First-principles data

Crystal & Symmetry & System & Method & Result \\
\hline
AlGa2InS4Se2 & No. 1 & uniaxial ε_[010] = +2.4%, ε⊥ = 0 & DD-RSH-CAM & theoretical electronic band gap 2.11 eV \\
BeCd3O4 & No. 121 & - & r²SCAN+D3(BJ) & theoretical lowest direct band-gap energy E_dir 0.836 eV \\